Computed values

We ran RPBE on r2SCAN+rVV10 geometries on a shorted capacitor of wurtzite Al0.67Sc0.33N (0001) between Mo(110) electrodes (8 cation planes thick, ordered alloy with zigzag chains of the rarer cation, bcc Mo strained to fit the film, abrupt single-domain model, with 1/3 N removed for each outermost cation at its top interface, polarized away from the top interface) (remark: not checked against measurements) and found that its out-of-plane electric field in the film (negative when opposite to the polarization) is 3.3 MV/cm.